Computed values

tetragonal SnSi₃ (P-4m2)
functional: GFN1-xTB (tight binding)
remark: without LO-TO splitting
highest zone-center phonon frequency: 454 cm⁻¹